Calculated properties

Pu(OH)₂Br [P2₁/m] by r2SCAN shifted to the HSE06 gap → static refractive index n(0) 1.88, electronic part of the relative permittivity (εel) 3.55, refractive index at 589 nm 1.92, Δn(λ → ∞) 0.063, birefringence Δn at 589 nm 0.070, Abbe's number 38
ordered AgIn₀.₅Ga₀.₅O₂ [P3̄m1] by r2SCAN shifted to the HSE06 gap → static refractive index n(0) 2.20, electronic part of the relative permittivity (εel) 4.82, refractive index at 589 nm 2.28, Δn(λ → ∞) 0.082, birefringence Δn at 589 nm 0.107, photon energy at which the direct absorption coefficient reaches 1 μm⁻¹ 3.72 eV